Calculations on a C atom (in C7H20NSi, which has no bond to the surface; bonded to 3 H and Si; one of 3 alike) of reacted SiMe3(NEt2) (turned into C7H20NSi (with H from the slab, with no bond to the surface)) on amorphous SiO2 with 4.1 OH per nm² (coverage 0.69 per nm²) with HSE06 ΔSCF on r²SCAN+rVV10 geometries (remark: not checked against measurements; one small patch, and a learned potential made the glass; the surface is metastable, as it has a lower form; other products may be lower) yield a core-level C 1s binding-energy shift (relative to C bonded to 3 H and Si in gaseous SiMe3(NEt2)) of 0.49 eV.
With PBEsol ΔSCF on r²SCAN geometries, we obtain for a substitutional rhenium impurity at the silicon site (Re_Si) in 4H-silicon carbide (4H polytype, charge -1, on the Si site with 4 C at 1.89 to 1.90 Å, atom: C with 3 Si at 1.86 Å and 1 Re at 2.03 Å, 2.0 Å from the defect) (remark: such values missed their lab check) a core-level C 1s binding-energy shift (relative to the same site in the perfect crystal) of -0.57 eV and a core-level C 1s binding-energy shift (relative to the mean over C's sites in the perfect crystal) of -0.55 eV.
With RPBE ΔSCF on r²SCAN+rVV10 geometries, we obtain for a C atom (in C9H24HfN3; bonded to 2 H, N and C; one of 3 alike) of reacted Hf(NEtMe)4 (split into C9H24HfN3 (on Mo and O) and C3H8N (on Mo)) on O-covered Mo(110) (0.50 ML, threefold sites, 2×1) (coverage 0.55 per nm²) (remark: not checked against measurements; other products may be lower; the hole is probably overscreened in this small cell; a charge-transfer final state, so the main line may lie higher) a core-level C 1s binding-energy shift (relative to C bonded to 2 H, N and C in gaseous Hf(NEtMe)4, after adding the adsorbate-free surface's work function) of 0.15 eV.
With HSE06 ΔSCF on r²SCAN+rVV10 geometries, we obtain for a C atom (bonded to 3 C and Ru; one of 3 alike) of intact adsorbed (2,4-dimethylpentadienyl)(ethylcyclopentadienyl)ruthenium on monoclinic HfO2(-111) hydroxylated to 2.3 bridged and 2.3 terminal OH groups/nm² (coverage 0.76 per nm²) (remark: not checked against measurements) a core-level C 1s binding-energy shift (relative to C bonded to 3 C and Ru in gaseous Ru(EtCp)(dmpd), a mean over 3 such atoms) of 0.02 eV.
With r²SCAN ΔSCF on r²SCAN+rVV10 geometries, we obtain for a C atom (in C2H6N; bonded to 3 H and N; one of 2 alike) of the adsorbed product of the step Ti(NMe2)4 → Ti(NMe2)3* + NMe2* on bare Pt(111) slab (coverage 0.94 per nm²) (remark: not checked against measurements; the program warned about the relaxation's electronic state; the product may have lower forms) a core-level C 1s binding-energy shift (relative to C bonded to 3 H and N in gaseous Ti(NMe2)4, a mean over 8 such atoms, after adding the adsorbate-free surface's work function) of -0.04 eV, an initial-state part of the C 1s shift (relative to C bonded to 3 H and N in gaseous Ti(NMe2)4, a mean over 8 such atoms, after adding the adsorbate-free surface's work function) of 2.28 eV and a final-state (screening) part of the C 1s shift (relative to C bonded to 3 H and N in gaseous Ti(NMe2)4, a mean over 8 such atoms, after adding the adsorbate-free surface's work function) of -2.32 eV.
With RPBE ΔSCF on r²SCAN+rVV10 geometries, we obtain for a C atom (in C4H9S; bonded to 2 H and 2 C; one of 2 alike) of reacted BuSH (split into C4H9S (on Ru) and H (on Ru)) on bare Ru(0001) (coverage 0.99 per nm²) (remark: not checked against measurements; other products may be lower) a core-level C 1s binding-energy shift (relative to C bonded to 2 H and 2 C in gaseous BuSH, the lower in binding energy of 2 such, after adding the adsorbate-free surface's work function) of -1.25 eV.
With HSE06 ΔSCF on r²SCAN+rVV10 geometries, we obtain for a C atom (in CH3Al; bonded to 3 H and Al) of the adsorbed product of the step O-H* + O-AlMe2* → (O)2AlMe* + CH4 (earlier: AlMe3 monomer binds at O-H and loses Me as CH4) on hydroxylated α-Al2O3(0001) (15.3 bridging OH/nm²) (coverage 0.73 per nm²) (remark: not checked against measurements; the product may have lower forms) a core-level C 1s binding-energy shift (relative to C bonded to 3 H and Al in gaseous AlMe3) of -1.67 eV.
With RPBE ΔSCF on r²SCAN+rVV10 geometries, we obtain for a C atom (bonded to 2 F, and to 2 Si and 2 Ti of the surface) of intact adsorbed CF2 on clean C54-TiSi2(001) (coverage 0.64 per nm²) (remark: not checked against measurements; the thin slab distorts; the surface is metastable, as it has a lower form; at best metastable, as a reacted form is lower) a core-level C 1s binding-energy shift (relative to C bonded to 2 F in gaseous CF2, after adding the adsorbate-free surface's work function) of -7.15 eV.
With HSE06 ΔSCF on r²SCAN+rVV10 geometries, we obtain for a C atom (in C4H13N2Si; bonded to N and 3 C) of the adsorbed product of the step N-SiH2(NHtBu)* + NH2 → N-SiH(NH2)(NHtBu)* + H (earlier: SiH2(NHtBu)2 binds at N-H and loses NHtBu as tBuNH2) on β-Si3N4(0001) slab terminated by 6.0 NH2 and 6.0 NH per square nanometer of surface (coverage 0.67 per nm²) (remark: not checked against measurements; the product may have lower forms) a core-level C 1s binding-energy shift (relative to C bonded to N and 3 C in gaseous SiH2(NHtBu)2) of -1.11 eV.
Calculations on a C atom (in C5H7O2; bonded to O and 2 C; one of 2 alike) of the adsorbed product of the step Cu(acac)2 → Cu(acac)* + acac* on bare Ir(111) (coverage 0.98 per nm²) with PBEsol ΔSCF on r²SCAN+rVV10 geometries (remark: not checked against measurements; the product may have lower forms) yield a core-level C 1s binding-energy shift (relative to C bonded to 4 H in gaseous CH4, after adding the adsorbate-free surface's work function) of 0.42 eV.
Calculations on a C atom (in CH3Cl2Si; bonded to 3 H and Si) of reacted SiMeCl3 (split into CH3Cl2Si (on O and Zr) and Cl (on Zr)) on ZrO2(-111) (monoclinic, clean surface) (coverage 0.75 per nm²) with HSE06 ΔSCF on r²SCAN+rVV10 geometries (remark: not checked against measurements; other products may be lower) yield a core-level C 1s binding-energy shift (relative to C bonded to 3 H and Si in gaseous SiMeCl3) of -0.90 eV.
Calculations on a C atom (in C4H10Ga; bonded to 3 H and C; 2.4 Å above the adsorbate-free surface's top heavy atom) of reacted GaEt3 (split into C4H10Ga (on O) and C2H5 (on Ga)) on clean β-Ga2O3(010) slab (coverage 0.73 per nm²) with r²SCAN ΔSCF on r²SCAN+rVV10 geometries (remark: not checked against measurements; the surface is metastable, as it has a lower form; other products may be lower) yield a core-level C 1s binding-energy shift (relative to C bonded to 3 H and C in gaseous GaEt3) of -0.22 eV, an initial-state part of the C 1s shift (relative to C bonded to 3 H and C in gaseous GaEt3) of 0.92 eV and a final-state (screening) part of the C 1s shift (relative to C bonded to 3 H and C in gaseous GaEt3) of -1.14 eV.